a film of rhombohedral Bi₄Se₃(0001) on trigonal CaMg₂N₂(0001) was studied in r2SCAN+rVV10 (remark: this method failed a lab check: work of separation), where its W_sep equals 0.55 J/m^2.
a film of cubic CuI(110) on chalcopyrite CuAlTe₂(110) was studied in r2SCAN+rVV10, where its W_sep equals 0.72 J/m^2, its closest approach of atoms across the junction equals 2.49 Å and its interface dipole potential step equals -0.27 eV.
a film of cubic Nb₃Ge(111) on δ-ZnCl₂(100) was studied in r2SCAN+rVV10, where its d_min (film–substrate) equals 2.52 Å and its interface dipole barrier equals -0.92 eV.
a KNbₓSb₁₋ₓO₃ (x = 0.25)/PbSnₓTi₁₋ₓO₃ (x = 0.5) heterostructure (substrate: SrTiO₃(001)) was studied in a dielectric-dependent hybrid + SOC, where its valence band step from PbSn₀.₅Ti₀.₅O₃ to KNb₀.₂₅Sb₀.₇₅O₃ equals -1.492 eV, its calculated band gap of KNb₀.₂₅Sb₀.₇₅O₃ equals 3.645 eV and its calculated band gap of PbSn₀.₅Ti₀.₅O₃ equals 3.077 eV.
WSi2 on Si(111), with segregated Ge was studied in r2SCAN, where its specific interfacial energy equals 1.72 J/m^2.
Ca(111) on C(110) (diamond structure) was studied in r2SCAN+rVV10 (remark: this method failed its lab check), where its W_sep equals 3.21 J/m^2, its work of adhesion Wad (at most 2γ_metal) equals 1.12 J/m^2 and its Young's contact angle equals 0 degrees.
an a-In₂Ti₂O₇/Ge₇Sn stack was studied in dielectric-dependent PBE0 (remark: a learned potential made the glass; this method failed its lab check), where its calculated energy gap of the insulator equals 4.402 eV.
Ti2Cu3 on AlN(10-10) was studied in r2SCAN, where its specific interfacial energy equals 1.79 J/m^2.
Within r2SCAN with HSE06 band edges, a CuAl/ZnO(0001) stack (remark: this method failed its lab check) is found to have an electron barrier height of -0.86 eV and a hole barrier height of 3.36 eV.
orthorhombic CuTe(001) on tetragonal ZrO₂(001) was studied in r2SCAN+rVV10 with HSE06 band edges (remark: this method failed a lab check: a barrier's change between two metals on one substrate), where its electron barrier height equals 1.71 eV and its hole barrier height equals 3.98 eV.
a CaPb₃/AlSb(001) stack was studied in r2SCAN, where its specific interfacial energy equals 0.03 J/m^2.
cubic ScPt₃(110) on orthorhombic Sr₂Nb₂O₇(010) was studied in r2SCAN+rVV10 with HSE06 band edges (remark: this method failed a lab check: a barrier's change between two metals on one substrate), where its electron barrier height equals 0.22 eV and its hole barrier height equals 3.84 eV.